Simulation summary

PET-OMat-S (machine-learned potential) gives Ba1 Ir1 La2 (R-3m) a ΔH_f of -0.4 eV/atom.
r2SCAN+rVV10 predicts that Ga4Te2SeS (R3m) has a ΔH_f of -0.5 eV/atom.
PET-OMat-S (machine-learned potential) gives Co1 Fe6 Ni1 (Cmmm) a ΔH_f of 0.0 eV/atom.
SOGGA predicts that Li3CdIr4Rh4Al4 (P-43m) has a ΔH_f of -0.5 eV/atom.
r2SCAN+D3(BJ)-ATM predicts that As2 C6 Cl2 S4 (P21/c) (remark: doubtful: it includes the strain energy of another functional's geometry) has a ΔH_f of 0.1 eV/atom.
optB88-vdW gives Te2 V5 (I4/mmm) (remark: doubtful: it includes the strain energy of another functional's geometry) a ΔH_f of -0.1 eV/atom.
PBEsol predicts that As4 Nb1 Ti4 V1 Zr2 (Amm2) has a ΔH_f of -0.8 eV/atom.
WC gives Al1 In2 N6 Sc3 (Pm) a ΔH_f of -1.3 eV/atom.
Experimentally, NbO2 (I41/a) has a formation enthalpy of -796.2 kJ/mol (298 K). PBEsol gives α-NbO2 (I41/a) a ΔH_f of -2.6 eV/atom.
vdW-DF3-opt2 gives Br4 K2 Pb1 (C2/m) (remark: doubtful: it includes the strain energy of another functional's geometry) a ΔH_f of -1.6 eV/atom.
rev-vdW-DF2 gives WTiS4 (P-6m2) a ΔH_f of -1.1 eV/atom.
r2SCAN+D3(BJ) gives F6 Li2 Mg1 Zn1 (P4/mmm) a ΔH_f of -3.0 eV/atom.
PBEsol predicts that Ga1 In1 S1 Te1 (Ima2) has a ΔH_f of -0.3 eV/atom.
AM05 gives Cs4 S3 Se2 Te1 (Cc) (P1 ordered phase, 62% dissimilar pairs) (remark: doubtful: it includes the strain energy of another functional's geometry) a ΔH_f of -0.9 eV/atom.
MACE-MPA-0 (machine-learned potential) gives Ag1 Cu1 Hg5 (I4mm) a ΔH_f of 0.1 eV/atom.
PBEsol gives TaMnRh2 (P4/mmm) a ΔH_f of -0.3 eV/atom.
PBEsol gives Cd1 F8 H4 Zn1 (F222) a ΔH_f of -1.9 eV/atom.
OFR2 gives Ni4 Ru2 Si10 V1 W1 (C2) (remark: doubtful: it includes the strain energy of another functional's geometry) a ΔH_f of -0.3 eV/atom.
SevenNet-0 (machine-learned potential) gives Al2 Co3 (P4/mmm) a ΔH_f of -0.5 eV/atom.
LDA predicts that Cu2 Ga1 Mg1 (I-4m2) has a ΔH_f of -0.1 eV/atom.
r²SCAN predicts that Ba1 Cl1 O6 Rh1 (P312) (remark: doubtful: two programs disagree under PBEsol) has a ΔH_f of -0.8 eV/atom.
r2SCAN+rVV10 gives Al6 Co4 Ir1 Ni1 (P4mm) (remark: doubtful) a ΔH_f of -0.6 eV/atom.
SevenNet-l3i5 (machine-learned potential) predicts that InGaSe3 (R3m) (remark: doubtful: it includes the strain energy of another functional's geometry) has a ΔH_f of -0.4 eV/atom.
PBEsol gives Hg3 Mg1 S1 Te3 (Pmm2) a ΔH_f of -0.4 eV/atom.